First-principles data

S on the O site (S_{O}) in B1 MgO (charge +1, spin 1/2, about D2h symmetry, nucleus: Mg with 6 O at 2.10 to 2.11 Å, 3.63 Å from the atom with the most spin, mean of 4 alike) was studied in r2SCAN on HSE06 geometries (remark: the isotropic part lacks core polarization), where its isotropic HFCC of magnesium-25 equals 0.58 MHz and its b(²⁵Mg) = (A∥ − a)/2 equals -0.06 MHz.
Within r2SCAN on HSE06 geometries, a pair made of a N-on-B antisite defect and Mg on the B site (N_{B}–Mg_{B}) in h-BN (P6_3/mmc) (at the measured lattice, charge 0, spin 1/2, about C1 symmetry, nucleus: Mg with 4 N at 1.88 to 2.20 Å, part of the defect, 2.83 Å from the atom with the most spin) (remark: the isotropic part lacks core polarization) is found to have an isotropic HFCC of magnesium-25 of -2.48 MHz and a b(²⁵Mg) = (A∥ − a)/2 of -0.46 MHz.